Simulation summary

monoclinic HgInAsS<sub>3</sub> [Cc] by PET-MAD-S 1.6 (machine-learned potential) => frequency of the lowest Γ-point optical mode (negative values denote imaginary frequencies) 24.05 cm^-1